DFT results

An O atom (bonded to 3 In and 1 Zn; 2.96 Å from the defect) at an O vacancy holding one H (charge -1; as H on metal; the missing O was bonded to 2 In and 1 Zn; nearest metals In at 1.9 Å, Zn at 2.1 Å, In at 2.2 Å, In at 3.2 Å and Zn at 3.6 Å) in a-InZnO (In:Zn = 1:1) was studied in LAK on r2SCAN geometries (remark: such values missed their lab check; a learned potential made the glass; the structure isn't a minimum in HSE06; it may ionize in a larger cell; metals trap two of the electrons, and in HSE06 such forms are almost never as stable as charge +1), where its ¹⁷O QCC (C_Q) equals 1.81 MHz.
the reaction of WOCl4 with H2O2 to form WO(OOH)Cl3 and HCl in the gas phase was studied in transition-state theory with Eckart tunneling on r2SCAN-D4//ωB97X-D3(BJ) (remark: the same calculation in ωB97M-V missed its lab check on rates), where its decadic logarithm of the reaction rate constant in cm³ per molecule per second at 100 °C in the high-pressure limit equals -15.1, its decadic logarithm of the reaction rate constant in cm³ per molecule per second at 200 °C in the high-pressure limit equals -14.9, its decadic logarithm of the reaction rate constant in cm³ per molecule per second at 300 °C in the high-pressure limit equals -14.8 and its decadic logarithm of the reaction rate constant in cm³ per molecule per second at 400 °C in the high-pressure limit equals -14.6.
the gas-phase dissociative ionization e⁻ + SiH3(SMe) → SiH2(SMe) + H⁺ + 2 e⁻ was studied in ωB97M-V//ωB97X-D3(BJ) (remark: not checked against measurements), where its thermodynamic threshold energy at 0 K equals 17.27 eV.
The reaction Si-N + CH3OH → Si-OCH3 + H-N of one molecule with one Si-N bond in hydrogenated silicon nitride glass (SiN:H, H atomic fraction 20%) represented by Si44N62H26 (search over bonds of this kind, lowest result) was studied in rev-vdW-DF2 on r2SCAN+rVV10 geometries (remark: the same calculation in r2SCAN+rVV10 missed its lab check on reaction energies; the glass is a bond-switching model; includes a lasting rearrangement of the glass), where its overall reaction energy from the free gas molecule and guest-free glass to the product (negative if downhill) equals -0.98 eV.
the gas-phase dissociative ionization e⁻ + RhHCl2 → RhCl2⁺ + H + 2 e⁻ was studied in ωB97M-V//ωB97X-D3(BJ) (remark: not checked against measurements; a ground state's spin is unsure), where its thermodynamic threshold energy at 0 K equals 12.58 eV.
HfPtGa in P-62c was studied in r2SCAN meta-GGA, where its lattice parameter a equals 7.125 Å and its unit-cell parameter c equals 7.043 Å.
an isolated neutral Ca–Ta atom pair (lowest electronic state found, positive when Ta carries the partial positive charge) was studied in scalar-relativistic r2SCAN, where its dipole at 1.3 Å internuclear separation equals -0.25 D, its dipole at 1.4 Å internuclear separation equals -0.99 D, its dipole at 1.5 Å internuclear separation equals -1.54 D, its dipole at 1.6 Å internuclear separation equals -2.12 D, its dipole at 1.8 Å internuclear separation equals -5.05 D and its dipole at 2 Å internuclear separation equals -4.39 D.
N on Si's site in β-Si3N4 in P63/m (charge -1, C1 symmetry, local vibrational mode: the 2nd highest of 2 found about its light atoms, mostly of atoms other than the defect's N, in a phonon gap) was studied in PBEsol at r2SCAN's lattice (remark: its lab check passed, but had no case like this; the defect has a further local mode, which wasn't calculated), where its harmonic wavenumber ν̃ equals 789 cm⁻¹.